Computed values

[DFT (r2SCAN)] InGaZnO4 in a low-density amorphous state at 5.24 g/cm³, O atom (bonded to 1 In, 1 Ga and 2 Zn; to 2 In and 2 Zn without the defect; 2.28 Å from the defect) at an O vacancy holding one H (charge -1; as H on metal; the missing O was bonded to 2 Ga and 1 Zn; nearest metals Zn at 1.5 Å, Ga at 1.7 Å, Ga at 2.1 Å, In at 3.3 Å and In at 3.8 Å) (remark: not checked against measurements; a learned potential made the glass; metals trap two of the electrons, and in HSE06 such forms are almost never as stable as charge +1; without the cell's charged background, about 0.2 eV higher per unit of positive charge; with the core hole its sign may differ): initial-state contribution to the O 1s binding energy shift from the average over O atoms in the defect-free film = -0.06 eV, defect-induced initial-state shift in the O 1s binding energy of the same atom = 0.31 eV
[hybrid DFT (HSE06)] monoclinic hafnium oxide, Cr_Hf center, charge -2, spin 2, about C1 symmetry, nucleus: Cr with 4 O at 1.98 to 2.13 Å, part of the defect and with the most spin (remark: transition-metal guests' couplings missed their lab check; the orbital term is left out, and may be large): ⁵³Cr isotropic HFCC a_iso = 17.9 MHz, anisotropic hyperfine constant b of ⁵³Cr (A∥ = a + 2b) = -5.28 MHz